{"compound": "Al6Re", "space_group": "Cmcm", "system": "interstitial O next to a vacancy of Al, vacancy on the 8f Al site", "method": "PBEsol + defect scattering theory", "remark": "not checked against measurements; only the initial slope, as a whole at.% may add far less; only metastable, as the same atoms are lower as a pair", "direction-averaged residual resistivity per atomic percent in the dilute limit [μΩ cm per at.%]": 65.7}
{"compound": "rhodium silicide RhSi", "space_group": "Pnma, no. 62", "system": "single additional P atom, in a Si site, the original Si pushed off it", "method": "RPBE + defect scattering theory", "remark": "not checked against measurements; only the initial slope, as a whole at.% may add far less; less reliable, as a host atom has left its site; may depend on the cell's size; probably only metastable against splitting into two defects; may not be converged with the cell's size", "direction-averaged residual resistivity per atomic percent in the dilute limit [μΩ cm per at.%]": 221}
{"compound": "Au-Al compound AuAl", "space_group": "P21/m, no. 11", "system": "C at a vacancy of Au near Au on Al's site, replacing one 2e Al atom whose nearest neighbor is Au at 2.61 Å, cell with β = 92°", "method": "PBEsol + defect scattering theory", "remark": "not checked against measurements; may depend on the cell's size", "direction-averaged residual resistivity per atomic percent in the dilute limit [μΩ cm per at.%]": 33.8}
{"compound": "Al-Ta compound Al3Ta", "space_group": "I4/mmm, no. 139", "system": "pair made of an Al vacancy defect and a N interstitial defect (Vac_Al–N_i), D0_22 phase, vacant Al 4d site", "method": "r2SCAN + defect scattering theory", "remark": "not checked against measurements; only the initial slope, as a whole at.% may add far less; spin-orbit coupling would change it", "direction-averaged residual resistivity per atomic percent in the dilute limit [μΩ cm per at.%]": 232, "specific residual resistivity along the a axis (dilute limit) [μΩ cm per at.%]": 258, "dilute-limit defect resistivity per at.% for current along c [μΩ cm per at.%]": 178}